Simulation summary

According to HISS, an O vacancy in amorphous InGaZnO4 of low density (5.53 g/cm³) (Fermi level at the conduction band minimum, against ½O2) (remark: a learned potential made the glass; not checked against measurements; some of its traps are shallow in r2SCAN, and may ionise in a larger cell) has a standard deviation over sites of the formation energy (charge 0) of 0.52 eV.